Computed values

Compound, Space group, Functional, Absorption of a small sphere in water (400 to 700 nm) [μm²/μm³], Absorption of a small sphere in water (700 to 1350 nm) [μm²/μm³]
Mg5 Pd2 Sr1, "Immm, no. 71", r2SCAN meta-GGA, 33, 2.4
Zr2PdGe2, P4/mbm, r2SCAN meta-GGA, 13, 5.2
Al2 Ca2 Ga1, "C2/m, no. 12", r2SCAN meta-GGA, 15, 4.9
In5 Sc2 Zn1, "Amm2, no. 38", r2SCAN meta-GGA, 13, 3.1
Co1 Hf1 Pt2, "I4/mmm, no. 139", r2SCAN meta-GGA, 9.4, 4.4
Sn1 Te5, "C2/m, no. 12", r2SCAN+rVV10, 8.3, 3.2
La1 Ni2 Sn2, "P2_1/m, no. 11", r2SCAN meta-GGA, 19, 8.0
Nb5 Rh1 Ti2, "Pbam, no. 55", r2SCAN meta-GGA, 13, 3.4
Ga3 Ir1 Ni2 Ti3, "P-62m, no. 189", r2SCAN meta-GGA, 10, 3.7
Ag4ZnIn7, P-3m1, r2SCAN meta-GGA, 6.3, 1.9
Sm1 Zn3, "Pnma, no. 62", r2SCAN meta-GGA, 14, 4.9
Sc5Mg2Rh2Pt, P4/mbm, r2SCAN meta-GGA, 21, 5.3
Cu3 Ga1 Te4, "R3m, no. 160", r2SCAN+rVV10, 15, 19
Ga3 W2 Zn9, "P-3m1, no. 164", r2SCAN meta-GGA, 8.7, 8.8
Ti6Co2Ir, Immm, r2SCAN meta-GGA, 10, 3.4
Cu1 Eu1 In4, "Cmcm, no. 63", r2SCAN meta-GGA, 13, 3.2
Hf1 Nb1 Rh1 Ti1, "P4mm, no. 99", r2SCAN meta-GGA, 15, 3.7
TiPdCuGa, F-43m, r2SCAN meta-GGA, 12, 5.1
Ge1 Mn2 Ni1, "F-43m, no. 216", r2SCAN meta-GGA, 11, 5.7
Al3 Pt4 Sn1 Sr2, "P-4m2, no. 115", r2SCAN meta-GGA, 29, 4.8
Ga2 Mg2 Ni1, "C2/m, no. 12", r2SCAN meta-GGA, 15, 4.1
In2 Mg1 Sr3, "P4/mmm, no. 123", r2SCAN meta-GGA, 32, 7.0
Al4 Sc5 Y1, "P4/mmm, no. 123", r2SCAN meta-GGA, 16, 4.5
Rh4 Sn1 Y5, "P4/mmm, no. 123", r2SCAN meta-GGA, 20, 5.9
Al1 Co1 Fe1 Ir1, "F-43m, no. 216", r2SCAN meta-GGA, 11, 6.9
Ga1 Pd8 Sb2, "Immm, no. 71", r2SCAN meta-GGA, 20, 4.5
B1 Lu1 Pt2, "P6_222, no. 180", r2SCAN meta-GGA, 14, 4.6
Ni3AgSb8, R-3, r2SCAN meta-GGA, 9.8, 3.1
Al1 Mn2, "I4/mmm, no. 139", r2SCAN meta-GGA, 14, 4.7
Nb2Ru5SiB2, P4/mbm, r2SCAN meta-GGA, 7.7, 2.5
Ga2 Pd1 Rh1 Sr1, "I-4m2, no. 119", r2SCAN meta-GGA, 24, 6.0
Ni1 Pd1 Sc1, "C2/m, no. 12", r2SCAN meta-GGA, 14, 4.9